Calculated properties

According to RPBE, Si solute at a Σ17 [001](410) symmetric tilt GB in fcc Cu (one solute atom per 0.79 nm²) (remark: only its sign in r2SCAN was checked against measurements) has a Rice-Wang change in the work of separation per solute atom (negative if embrittling) (solute at its most stable site on either fracture surface) of 0.01 eV.
At the DFT (r2SCAN) level, Cu at the Σ5 (001) twist grain boundary in bcc Mo (one solute atom per 0.99 nm²) (remark: only its sign was checked against measurements) shows a Rice-Wang change in the work of separation per solute atom (negative if embrittling) (solute at its most stable site on either fracture surface) of -0.77 eV and a change in the work of separation per area (solute at its most stable site on either fracture surface) of -0.12 J/m².
At the RPBE level, Nb at the (10-11)[1-210] symmetric tilt grain boundary in hcp Ru (one solute atom per 0.66 nm²) (remark: only its sign in r2SCAN was checked against measurements) shows a Rice-Wang change in the work of separation per solute atom (negative if embrittling) (solute at its most stable site on either fracture surface) of 0.05 eV.